Ca2CoRu3B4 (space group P-4m2)
functional: r2SCAN
volume: 14.8 Å³/atom

ZnIn2GeN4 (space group I-42m), (102) surface plane
functional: r2SCAN
ionization energy: 5.25 eV